First-principles data

Crystal & Symmetry & System & Theory & Remark & Result \\
\hline
(010) surface of fluorinated β-Ga₂O₃, 11.6 F atoms/nm² & - & reaction Ga* + 3 F* + Hdmae(g) → Ga vacancy + GaF2(dmae)(g) + HF(g) (dmae = 2-dimethylaminoethoxide) at a top Ga atom (originally bonded to 3 F and 2 O), lateral cell area of 1.37 nm² & HSE06-D3(BJ)//r2SCAN+rVV10 & r2SCAN+rVV10 missed its lab check on which materials etch; the surface is metastable, as it has a lower form & overall reaction energy per atom removed 3.33 eV \\
fluorinated wurtzite ZnO (101̄0) surface with an F coverage of 11.9 nm⁻² & - & reaction Zn(THF)2* + 2 F* → Zn vacancy + ZnF2(THF)2(g) at a top Zn atom (originally bonded to 4 F and 1 O), lateral cell area of 1.34 nm² & HSE06-D3(BJ)//r2SCAN+rVV10 & not checked against measurements; the surface is metastable, as it has a lower form & desorption energy of the etch product 3.02 eV \\
substitutional Ge on an Zn site with added H near the amorphous Al₂O₃/amorphous InGaZn₄O₇ interface & - & at a depth of 2.3 Å in amorphous InGaZn₄O₇ from interface 1 & HISS & one site in one model; the glass itself may hold the carrier; includes a wider rearrangement of the stack; its depth differs with its charge; the same calculation in HSE06 missed its lab check & transition level above valence band of amorphous InGaZn4O7 (+3/+1) 2.73 eV \\
In-Ga-O in the amorphous phase (In:Ga at. ratio 1:1) & - & O atom (neighbours In at 2.18 Å (which has 6 O), In at 2.21 Å (6 O), In at 2.28 Å (7 O), In at 2.30 Å (6 O)), undefected host, quenched structure no. 4, broadening width 1 eV, energies corrected to reproduce the experimental peak in ZnO & LAK with a full core hole on r2SCAN geometries & such values missed their lab check; a learned potential made the glass & onset of the O K-edge absorption (where the cross-section reaches 0.25 Mb) 531.48 eV; centroid of the O K-edge absorption (over 528 to 548 eV) 537.81 eV; peak energy of the O K-edge absorption (1st of 3 peaks) 533.0 eV; peak energy of the O K-edge absorption (2nd of 3 peaks) 537.9 eV; peak energy of the O K-edge absorption (3rd of 3 peaks) 547.1 eV \\
ZrSi2 & Cmcm & Al on Zr's site & RPBE + defect scattering theory & not checked against measurements & residual resistivity in the dilute limit (averaged over directions) 45.4 μΩ cm per at.% \\
silicon (100) surface, 2×1 dimer reconstruction, with one chlorine atom on each dimer atom & - & reaction Cl* + PH3 → PH2* + HCl, lateral cell area: 1.18 nm² & optB88-vdW//r2SCAN+rVV10 & r2SCAN+rVV10 missed its lab check on barriers & activation barrier (from the adsorbed state) 1.00 eV; transition-state energy (relative to the separated reactants) 0.81 eV \\
Ge-doped layered hexagonal Al₀.₆₇Sc₀.₃₃N with charge-compensating cation vacancies (Ge on 18.8%, vacancies on 6.25% of cation sites), layers held flat & - & relaxed lattice parameters and positions (zero stress), one Al₂₀Sc₁₆Ge₉N₄₈ SQS, no configurational averaging & r2SCAN+rVV10 & not checked against measurements & energy relative to the wurtzite phase 121.1 meV per formula unit \\
bromine adatom layer on the aluminum-terminated Al₃Ta(110) surface & - & simulation cell of 1.4 nm² in the surface plane & optB88-vdW//rev-vdW-DF2 & not checked against measurements; lies above a mixture of thinner and denser layers in rev-vdW-DF2 & mean formation energy per adsorbate (5.7 per nm², against Br2(g)) -1.95 eV \\
alpha-quartz silicon(IV) oxide & - & interstitial Al atom, at the energy minimum of the migration path & DFT (PBEsol) & a rival form or path lies close; not checked against measurements & relaxation volume (charge +3, Fermi level at the valence band top) -8.2 Å³; relaxation volume (charge +3, Fermi level at the conduction band bottom) 29.3 Å³ \\
am-InGaZnO₄ & - & Ga atom (neighbours O at 1.88, 1.90, 1.95 and 2.01 Å; H at 1.67 Å; nearest metal In at 2.95 Å; 1.67 Å from the defect) at an O vacancy holding two H (charge 0; as two H on metals; the missing O was bonded to 2 In, 1 Ga and 1 Zn; nearest metals Ga at 2.1 Å, In at 2.2 Å, Zn at 2.3 Å, In at 2.5 Å and Zn at 3.2 Å) & r2SCAN ΔSCF & not checked against measurements; a learned potential made the glass & core-level Ga 2p binding-energy shift (relative to its element's mean in the defect-free film) 0.07 eV \\
thermal ALD of Rh on Rh(111) from RhCl3, then CH3CH(CH3)OH & - & doses: 10 Pa for 2 s then 100 Pa for 10 s, with 5 s purges & a mean-field microkinetic model on rev-vdW-DF2 (worse than guessing on published processes) & this model missed its lab check; no growth of Rh; that may be false, as this functional puts deposition too far uphill; growth may be false, as a reactant would probably just condense & net Rh growth per cycle (100 °C) 0.00 atoms/nm²; net Rh growth per cycle (200 °C) 0.036 atoms/nm² \\
fluorinated monoclinic-phase ZrO₂(1̄11) in a rearranged configuration carrying F, with O atoms replaced at an areal density of 1.5 nm⁻², each by 2 F & - & lateral cell area of 1.33 nm² & r2SCAN+rVV10 & a rebuilt layer, which a real surface needn't reach; from a provisional projection & mean ICOHP of the intact back bonds to F before the modification (lifted surface Zr bonded to 2 F of the added atoms) -3.48 eV; mean ICOHP of the intact back bonds to F after the modification (lifted surface Zr bonded to 2 F of the added atoms) -4.09 eV \\
AlCl₃ adsorption complex on clean Au(111) & - & intact molecule, surface coverage 0.86 nm^-2 & rev-vdW-DF2 & the same calculation in r2SCAN+rVV10 missed its lab check; the real surface's reconstruction is left out; counts from the monomer, though the vapour can be largely dimers & adsorption energy (negative if bound) -1.03 eV \\
m-hafnium(IV) oxide & - & Si incorporated on the Hf sublattice, charge +1, spin 1/2, about C1 symmetry, nucleus: O with 3 Hf at 2.04 to 2.14 Å, 2.71 Å from the atom with the most spin & hybrid DFT (HSE06) & - & principal ¹⁷O hyperfine value (smallest in size) -0.27 MHz; principal ¹⁷O hyperfine value (middle in size) -0.41 MHz; principal ¹⁷O hyperfine value (largest in size) -15.9 MHz; core-polarization part of the isotropic ¹⁷O hyperfine coupling 4.24 MHz \\
c-diindium trioxide & - & O-site vacancy, charge +1, spin 1/2, about C1 symmetry, nucleus: In with 6 O at 2.17 to 2.28 Å, 3.36 Å from the atom with the most spin & hybrid DFT (HSE06) & probably depends on the cell's size & quadrupole coupling eQVzz/h of ¹¹⁵In 175 MHz; field-gradient asymmetry η 0.30; net spin on the atom (in its Voronoi cell) 0.007 electrons; net s spin on the atom (in its PAW sphere) 0.006 electrons \\
(101̄0) 180° domain wall in wurtzite Zn₀.₇₅₀Be₀.₂₅₀O & - & inversion boundary IDB* with zigzag structure, one sample of random alloy disorder on 216 sites & LDA on r2SCAN+rVV10 geometries & not checked against measurements & wall energy 192 mJ/m²; mean barrier for the wall to move one step, held flat 311 mJ/m² \\
Ru(C₂H₅)Cl(CO)₃* → RuCl(CO)₃* + C₂H₅* on Ru(0001) & - & - & optB88-vdW//rev-vdW-DF2 & this method puts whole depositions too far uphill; a ligand is bound by another atom than usual & reaction energy (each species adsorbed separately) -0.58 eV \\
HF-induced splitting of Si(OH)₂F-OSiH₃ (SiO₂ model cluster) at its Si–O bond under aqueous conditions & - & no further explicit waters, etchant at 1 mol/L, an alternative to the lowest path found, associative path & DLPNO-CCSD(T)/CBS//B3LYP-D4 plus ωB97M-V/SMD solvation & this method missed its lab check; the vibrations don't confirm a saddle & Gibbs energy barrier at 25 °C (largest rise from the reactants or any minimum reached first) 110.2 kJ/mol \\
nitrogen incorporated in place of oxygen in an amorphous In-Zn-O network (In-to-Zn ratio of 1 to 5) & - & at an O position whose bonds to Zn were 1.94, 1.94, 2.03 and 2.14 Å long before the defect was created & HSE06 (relaxed in HSE06) & a learned potential made the glass; not checked against measurements, and a related check on crystals missed; the RPA puts such levels lower in energy; one site in one model & transition level below conduction band (+1/-1) 0.66 eV \\
gas-phase reaction CrO₂Br⁻ → CrO₂⁻ + Br & - & - & ωB97M-V//ωB97X-D3(BJ) & not checked against measurements; unsure, as CCSD(T) disagrees & dissociation energy at 0 K 3.96 eV \\
gas-phase reaction Ir(thd)(CO)2 → Ir(thd)(CO) + CO & - & thd: 2,2,6,6-tetramethyl-3,5-heptanedionato & ωB97M(2)//PBE0-D3(BJ) & not checked against measurements & bond dissociation enthalpy at 298 K 292.6 kJ/mol \\
gaseous Mo(OH)3 & - & name: trihydroxomolybdenum & r2SCAN-D4//ωB97X-D3(BJ) & the doublet is spin-contaminated, so the true gap may differ much & electronic energy of the doublet relative to the quartet 0.53 eV \\
splitting of surface-bound SiCl₂N(C(CH₃)(NCH(CH₃)₂))(CH(CH₃)₂) into surface-bound SiCl₂ and N,N'-diisopropylacetamidinate fragments on the Si-terminated (111) face of NiSi₂ & - & iPr-amd: N,N'-diisopropylacetamidinate & optB88-vdW//rev-vdW-DF2 & the same calculation in rev-vdW-DF2 missed its lab check & activation barrier from the adsorbed reactant 0.91 eV \\
Si2N2O & Cmc21 & O on N's site next to a vacancy of N, in its lowest form at each charge & hybrid DFT (HSE06) & the supercell may bias an open shell's anisotropy; not checked against measurements & change in formation energy at a hydrostatic volume change of -1.5% (charge -1, Fermi level at the valence band top) 53 meV; change in formation energy at a hydrostatic volume change of +1.5% (charge -1, Fermi level at the valence band top) -59 meV; change in formation energy at -2% biaxial strain in the (001) plane (charge -1, Fermi level at the valence band top) 250 meV; change in formation energy at +2% biaxial strain in the (001) plane (charge -1, Fermi level at the valence band top) -328 meV; change in formation energy at -1% strain under uniaxial stress along [100] (charge -1, Fermi level at the valence band top) -20 meV; change in formation energy at +1% strain under uniaxial stress along [100] (charge -1, Fermi level at the valence band top) 5 meV \\
a free-standing (10-10) film of 6 cation layers cut from wurtzite (P63mc) GaN & - & at +2% biaxial strain, bare & r2SCAN+rVV10 & not checked against measurements & effective coordination number in cation layer 1 (counted from the surface, mean of both faces) 3.4; effective coordination number in cation layer 2 (counted from the surface, mean of both faces) 4.0; effective coordination number in cation layer 3 (counted from the surface, mean of both faces) 4.0 \\
substitutional Co on the N site (Co_N) in freestanding monolayer h-BN & - & - & rev-vdW-DF2 & depends on the cell's size; a lower bound, as the guest's own compounds aren't counted; not checked against measurements & formation energy when neutral (B-rich, with Co from hcp Co) 4.71 eV; formation energy when neutral (N-rich, with Co from hcp Co) 7.26 eV \\
NH₂/NH-terminated amorphous Si₃N₄ (4.3 NH₂/nm², 4.3 NH/nm²) & - & tetrakis(dimethylamido)hafnium adsorbed on a full inhibitor layer of acetylacetone (enol) (bound by Hacac + NH2* → C5H7O2* + NH3; 3.4 per nm²), less one molecule per cell,, lateral cell area: 1.16 nm² & optB88-vdW//r2SCAN+rVV10 & not checked against measurements; one patch of a glass that a learned potential made; the slab has a lower form & molecular adsorption energy (negative if bound) -1.22 eV \\
pristine (0001) facet of α-phase Al₂O₃ & - & C atom (in C2H6N; bonded to 3 H and N; one of 2 alike) of the adsorbed product of the step SiMe2(NMe2)2 → SiMe2(NMe2)* + NMe2*, coverage 0.73 × 10¹⁴ cm⁻² & PBEsol ΔSCF on r2SCAN+rVV10 geometries & not checked against measurements; the product may have lower forms & core-level C 1s binding-energy shift (relative to C bonded to 3 H and N in gaseous SiMe2(NMe2)2) -1.34 eV \\
2H⁺/2e⁻ reduction of [SnF₃(OH)₂(H₂O)]⁻ to [SnF₃]⁻ and 3 H₂O in water & - & - & PBE0-D3(BJ)/SMD//B3LYP-D4 with 12 explicit outer waters & the method's mean absolute error on like measurements is 0.19 V & standard reduction potential vs SHE 0.28 V \\
perovskite polymorph of SrTiO₃ & - & (001) film clamped to the lattice of SrNbO3, space group Ima2, pseudocubic axes a ≤ b, single domain at 0 K and fixed strain & DFT (PBEsol) & the same calculation in r2SCAN+rVV10 missed its lab check; the cell is polar, so this may be a frozen ferroelectric's response; omits the quantum motion that keeps real SrTiO3 non-polar & lowest principal static permittivity 30.3; middle principal static permittivity 63.2; highest principal static permittivity 69.7 \\
Mo(111) with one Mo atom 5.2 Å below the surface replaced by Br & - & - & rev-vdW-DF2 & - & height of Br above the clean surface's top atoms -5.24 Å; displacement of Br from the lattice site 0.05 Å; distance from Br to the nearest Mo 2.59 Å; Bader charge of Br -0.63 e; largest displacement of a host atom 0.09 Å \\
bare TiN(100) slab & - & MoO2Cl2 adsorbed on a full inhibitor layer of trimethoxy(phenyl)silane (bound by SiPh(OMe)3 → SiC8H11O2* + CH3O*; 1.1 per nm²), 1.78 nm² slab cell, gas phase at 10 Pa & transition-state theory on optB88-vdW//r2SCAN+rVV10 & not checked against measurements; its electronic state is in doubt; with estimated vibrations & log10 of the equilibrium fractional coverage by the intact molecule, ignoring reactions (400 °C) 0.0 \\